Computed values

compound; space group; case; method; remark; result; experimental value
body-centered cubic potassium metal; -; (0 0 1) face, 7.8 Å thick; WC; doubtful; average DOS within approximately ±0.2 eV of the Fermi level 0.883 states/eV per atom; -
In2GaAlN4; Pm, #6; -; GGA-PBE; -; mean atomic volume 13.5 Å³/atom; -
SnPbGe2Se4; Pm; -; r2SCAN+rVV10; -; harmonic average of the effective mass of holes over crystal directions 0.379 m₀; -
Mg2AgAu; Fm-3m, #225; -; r²SCAN; -; "average DOS within approximately ±0.4 eV of the Fermi level 0.261 states/eV per atom; ΔH_mix relative to MgAg (Pm-3m) and MgAu (Pm-3m) -22.22 meV atom⁻¹"; -
Bi4PO4Cl; C2/m, #12; -; MACE-MPA-0+D3(BJ) (machine-learned potential); -; bulk elastic modulus 57 GPa; -
BaSrPb2O6; Imm2; -; GGA-PBE; -; enthalpy of formation -1.70 eV per atom; -
Cu2NF; P-4m2, #115; -; GGA-PBE; -; "a-axis lattice constant 2.939 angstrom; unit cell dimension c 5.596 angstrom"; -
SnSb2Se2Te2; R3m, #160; -; PET-OMat-S+D3(BJ) (machine-learned potential); without LO-TO splitting; ω_max(Γ) 178 cm⁻¹; -
Mn5O8; C2/m, #12; neutral native O interstitial, 26-atom host supercell; GGA-PBE; doubtful: this method may have relaxed the cell to another structure than the given one; "total spin moment per cell 2 μB; largest local magnetic moment (spin contribution) 3.605 μB"; -
InAlZnO4; R3m; (11-20) surface, 4.9 Å film; PET-OMat-S (machine-learned potential); -; surface energy 1.15 J m-2; -
zinc-blende CuCl; F-43m; (110) surface, 7.5 Å film; HSE06; -; computed band gap 3.07 eV; bulk CuCl (sphalerite, F-43m): band gap = 3.4 eV (4.2 K, direct)
Mg2SeTe; Pmn21, #31; -; GGA-PBEsol; -; "computed largest energy gap near the Fermi level 1.887 eV; computed energy gap between occupied and unoccupied states 1.887 eV"; -
hexagonal cupric sulfide; -; Se on the S site (5-fold site), 1/18 substitution; vdW-DF2; -; average DOS within approximately ±0.4 eV of the Fermi level 0.308 states/eV per atom; -
PtCoOSe; R3m, #160; -; GGA-PBEsol; doubtful; average DOS within approximately ±0.2 eV of the Fermi level 0.415 states/eV per atom; -
L12 Pt3Fe; -; neutral vacancy on the Pt sublattice, 32-atom host supercell; revPBE; -; "average DOS within approximately ±0.4 eV of the Fermi level 0.940 states/eV per atom; DOS spin polarization near E_F -30.18 %; total spin moment per cell 33.7 μB; largest local magnetic moment (spin contribution) 3.334 μB"; -
CaCdAsBr; P-6m2, #187; -; HSE06; -; computed band gap 0.57 eV; -
CsCl-type CoSi; Pm-3m; (110) surface, 7.8 Å film; GGA-PBE; doubtful: it includes the strain energy of another functional's geometry; surface energy 0.88 J m-2; -
L12 Ag3In; Pm-3m, #221; neutral interstitial H atom, 32-atom host supercell; LDA; -; largest host-atom relaxation distance 0.040 angstrom; -
HfSn2S4Se2; Cm; sheet, 2 layers; optB88-vdW; -; computed band gap 0.50 eV; -
Ga3Al2NP4; R3m; (11-20) surface, 7.5 Å film; GGA-PBEsol; -; surface energy 0.70 J m-2; -
ilmenite-type MnNiO3; -; (0001) face, 9.1 Å thick; PET-OMat-S (machine-learned potential); not the ground state; surface energy 0.90 J m-2; -
WC-type molybdenum phosphide; -; (11-20) face, 11.3 Å thick; SevenNet-l3i5 (machine-learned potential); -; surface energy 1.70 J m-2; -
MnFeCo3Ni3; P-4m2, #115; Cu on the Co site (next to 4 Co, 4 Fe and 4 Ni), dopant: Cu, 16.7%; GGA-PBEsol; -; "average DOS within approximately ±0.4 eV of the Fermi level 1.104 states/eV per atom; DOS spin polarization near E_F -13.57 %; total spin moment per cell 21.87 μB; largest local magnetic moment (spin contribution) 2.929 μB"; -
CuAgBr2; P-4m2, #115; -; GGA-PBEsol; -; "ρ 5.493 g/cm^3; mean nearest-neighbor separation 2.482 angstrom; mean bond length at the Ag site for 4-fold coordination 2.657 angstrom; mean bond length at the Cu site for 4-fold coordination 2.424 angstrom"; -